Simulation summary

r2SCAN with spin–orbit coupling run on PbZr3O4F6 (space group Fm-3m, #225), free holes finished: S (900 K, doping 1e+18 cm⁻³) = 616 uV/K, S (900 K, doping 1e+19 cm⁻³) = 418 uV/K, S (900 K, doping 1e+20 cm⁻³) = 226 uV/K, S (900 K, doping 1e+21 cm⁻³) = 78 uV/K
r2SCAN+U run on CdCrF6 (space group R-3, #148) finished: root-mean-square displacement of Cd along one axis at 298 K = 0.144 Å, root-mean-square displacement of Cr along one axis at 298 K = 0.126 Å, root-mean-square displacement of F along one axis at 298 K = 0.162 Å
r2SCAN with spin–orbit coupling run on C12H12F4O8Zn (space group P-1, #2), free holes (remark: The holes are so heavy that they may hop rather than move in bands, which the calculation assumes) finished: S (300 K, doping 1e+18 cm⁻³) = 731 uV/K, S (300 K, doping 1e+19 cm⁻³) = 532 uV/K, S (300 K, doping 1e+20 cm⁻³) = 333 uV/K, S (300 K, doping 1e+21 cm⁻³) = 123 uV/K
PBEsol with spin–orbit coupling run on ScPtIn (space group P-62m, #189) finished: ωp = 3.3 eV, Fermi-surface rms of the electron group velocity = 0.33 ×10⁶ m/s, electron–phonon coupling-weighted log-average phonon energy ħω_log = 10 meV, ħω̄_2 = 15 meV, Eliashberg function moment 2∫ω α²F(ω) dω = 130 meV², energy below which phonons contribute 50% of the EPC constant λ = 11 meV
r2SCAN run on TiGeSb (space group P4/nmm, #129) finished: bulk resistivity at room temperature = 25.0 micro-ohm cm
r2SCAN+rVV10 run on GaSiS3 (space group P-31m), at 600 K finished: wavenumber below which modes carry 50% of the heat in a polycrystal with 100 nm grains = 45 cm-1, wavenumber below which modes carry 90% of the heat in a polycrystal with 100 nm grains = 159 cm-1
r2SCAN run on La3Y13O24 (space group C2, #5), temp. 300 K finished: κL,a = 7.9 W/(m·K), lattice thermal conductivity along [010] = 7.8 W/(m·K), lattice thermal conductivity along [001] = 8.2 W/(m·K)
r2SCAN and r2SCAN+rVV10 run on Al2SbAs (space group I-42d) finished: max. polar LO freq. = 371 cm-1
r2SCAN run on BaIr2O6 (space group P-31m, #162) finished: mean Ba on-site force constant = 62 N/m, mean Ir on-site force constant = 663 N/m, mean O on-site force constant = 210 N/m
r2SCAN run on BiMgO3 (space group R-3) finished: clamped-ion dielectric permittivity ε(∞) = 6.02, lattice contribution to the permittivity ε_latt = 15.8, refr. index = 2.45, birefringence magnitude = 0.018, electronic zero-frequency reflectivity R(0) = 0.177, electronic contribution to the polarizability = 10.1 Å³ per formula unit
r2SCAN+rVV10 run on C12H8Cl2N2Pb (space group C2/c, #15) finished: largest phonon frequency in the Brillouin zone = 3166 cm-1
HSE06 run on Na2Gd2Ti3O10 (space group I4/mmm, #139) finished: clamped-ion dielectric permittivity ε(∞) = 4.28, refr. index = 2.07, birefringence magnitude = 0.113, electronic zero-frequency reflectivity R(0) = 0.121, electronic contribution to the polarizability = 25.5 Å³ per formula unit
r2SCAN with spin–orbit coupling run on α-zirconium(II) iodide (remark: The undoped crystal's own electrons and holes change the coefficient by 10 μV/K or more up to 10¹⁸ per cm³ at 300 K, up to 10²⁰ at 600 K and up to 10²⁰ at 900 K, and the second set's often at heavier doping and lower temperature too. Those values, of which some even have their sign reversed, hang on the gap, and on giving electrons and holes the same relaxation time. r2SCAN usually makes a gap too narrow. HSE06 gives these bands a gap of 0.64 eV) finished: Seebeck coefficient S of the undoped material in its most conductive direction at 300 K = -355 uV/K, Seebeck coefficient S of the undoped material in its most conductive direction at 600 K = -258 uV/K, Seebeck coefficient S of the undoped material in its most conductive direction at 900 K = -193 uV/K, Seebeck coeff. (intrinsic, 2nd most conductive direction, 300 K) = 243 uV/K, Seebeck coeff. (intrinsic, 2nd most conductive direction, 600 K) = 173 uV/K, Seebeck coeff. (intrinsic, 2nd most conductive direction, 900 K) = 135 uV/K
r2SCAN run on scheelite hafnium germanate, Ge 3d level, reference: germanium, in space group 227 finished: BE relative to the VBM = 28.75 eV, XPS chemical shift = -0.61 eV, initial-state contribution to the binding energy shift = -1.62 eV, final-state part of the XPS binding energy shift = 1.00 eV
r2SCAN run on LiGaGeO4 (space group R-3, #148), temp. 300 K finished: frequency ω at which the normalized cumulative κL reaches 50% = 49 cm-1, frequency ω at which the normalized cumulative κL reaches 90% = 132 cm-1
r2SCAN+rVV10 and r2SCAN run on MgHgTe2 (space group I-42d) (remark: signs depend on the cell's orientation) finished: piezoelectric tensor component e14 = 0.11 C m⁻², piezoelectric tensor component e36 = 0.08 C m⁻²